DFT results

According to HSEsol, the (11-20) surface plane of LaNiGa (#194) (thickness t = 8.5 Å) has a work function of 3.63 eV.
At the DFT (PBEsol) level, Fe2Co3 (#187) (remark: doubtful) shows an a-axis lattice constant of 2.447 Å and a lattice constant c of 19.61 Å.
According to DFT (r2SCAN), the (10-11) surface plane of GeSb2Se2Te2 (#166) (thickness t = 10.6 Å) has a surface formation energy of 0.11 J/m².
According to DFT (r2SCAN), the (110) surface plane of LaYAuZn (#99) (thickness t = 10.2 Å) has a D(E) averaged from about 0.2 eV below to about 0.2 eV above EF of 0.771 states/eV per atom.
At the DFT (PBEsol) level, S-site P (P_{S}) (site 6 of 8) in Mg3Cd2Zn3S8 (#6) (on 1 of 16 sublattice sites) (remark: doubtful: the cell isn't fully relaxed) shows a total magnetization of the cell of 0.556 μ_B and a maximum site-projected spin moment of 0.162 μ_B.
According to DFT (r2SCAN), Si-site Ge (Ge_{Si}) in CaFe2Si2 (#139) (on 1 of 10 sublattice sites) has a substitution energy of 0.16 eV.
At the r2SCAN+rVV10 level, Ta2W3C5 (#187) shows a D(E) averaged from about 0.4 eV below to about 0.4 eV above EF of 0.398 states/eV per atom.
At the DFT-LDA level, a neutral C interstitial defect (C_{i}) in HfIn2 (#123) (Hf-rich limit, 24-atom supercell) (remark: doubtful: it includes the strain energy of another functional's geometry) shows an E_form of -0.45 eV.
According to DFT (r2SCAN), W2Cu3Pt9Ni2 (#42) has a D(E) averaged from about 0.4 eV below to about 0.4 eV above EF of 0.718 states/eV per atom.
At the r2SCAN+SOC level, WPd9Zn2 (#123) shows a D(E) averaged from about 0.4 eV below to about 0.4 eV above EF of 0.650 states/eV per atom.
At the vdW-DF-cx level, a neutral O vacancy (next to 1 Ir) in Ba2IrO4 (I4/mmm) (35-atom cell) shows a D(E) averaged from about 0.4 eV below to about 0.4 eV above EF of 0.425 states/eV per atom.
At the hybrid DFT (HSE06) level, rutile SnO2 shows a computed width of the largest electronic gap close to EF of 2.860 eV and a computed E_LUMO − E_HOMO of 2.860 eV. As measured, it has a band gap of 3.7 eV (n-type).